Computed values

Calculations on InAlP$_{2}$:Ge (space group P-4m2) with Ge substituting 3.12% of P, [Ge_P] = 6.8×10²⁰ cm⁻³ (ordered alloy, periodically repeated neutral dopants, lattice constants fixed at the undoped r2SCAN values, no SOC) with r2SCAN (remark: not checked against measurements) yield an energy of the conduction valley at 0.21 of the way from Γ to Z relative to the band edge (undoped host) of 0.134 eV, a change on doping in the energy of the conduction valley at 0.21 of the way from Γ to Z relative to the band edge of 0.003 eV, an energy of the conduction valley at R relative to the band edge (undoped host) of 0.267 eV and a change on doping in the energy of the conduction valley at R relative to the band edge of 0.001 eV.